Calculations on a (10-10) slab of trigonal ordered In0.5Ga0.5AlO3 (P-3m1) (5.5 Å film) with HSE06@PBE yield an electron affinity of 4.23 eV.

With r2SCAN meta-GGA, we obtain for a (11-20)-oriented film of LiInS2 (about 8 Å thick (on the ordered crystal's own axes), with Te for the outermost S) an electron affinity of 3.80 eV.

With PBE+D3(BJ), we obtain for a sheet of In2AlGaSe2Te2 (Pm) (2 layers) (remark: doubtful) an electron affinity of 4.84 eV.

Calculations on a (001) slab of perovskite CdSnO3 (11.1 Å film) with DFT (PBE) yield an electron affinity of 5.94 eV.

Calculations on a (11-20) slab of trigonal ordered Hg0.5Zn0.5S (P3m1) (3.9 Å film) with HSE06@PBE yield an electron affinity of 3.57 eV.

With HSE06 hybrid DFT, we obtain for a (010) slab of orthorhombic In3P2Sb (Imm2) (6.4 Å film) an electron affinity of 4.23 eV.

Calculations on a 2D form of trigonal Pt3SSe5 (P31m) (3 layers) with DFT-LDA (remark: doubtful) yield an electron affinity of 5.17 eV.

With DFT (PBEsol), we obtain for a (11-20) slab of rhombohedral ordered In0.5Ga0.5N (R3m) (8.4 Å film) an electron affinity of 4.65 eV.

With HSE06 hybrid DFT, we obtain for a sheet of InTe an electron affinity of 3.46 eV.

Calculations on a 2D form of rhombohedral ordered GaTe0.5Se0.5 (R3m) (1 layer) with PBEsol+D3 (remark: doubtful) yield an electron affinity of 3.78 eV.

Calculations on a (101) slab of tetragonal RbInTe2 (I4/mcm) (11.3 Å film) with r2SCAN meta-GGA yield an electron affinity of 3.20 eV.

With PBE+D3(BJ), we obtain for a 2D form of α-MgCl2 (R-3m) (1 layer) an electron affinity of 2.14 eV.

With PBE+D3(BJ), we obtain for a (010) slab of orthorhombic Ga3Sb2P (Imm2) (6.2 Å film) an electron affinity of 4.68 eV.

Calculations on the (010) surface of SnSiO4 (Cmmm) (12.7 Å film) with r2SCAN meta-GGA yield an electron affinity of 5.31 eV.

Calculations on a (110) slab of beta-HgS (8.3 Å film) with DFT (PBEsol) yield an electron affinity of 4.83 eV.

With DFT-LDA, we obtain for a (0001) slab of geikielite (MgTiO3) (13.9 Å film) an electron affinity of 2.48 eV.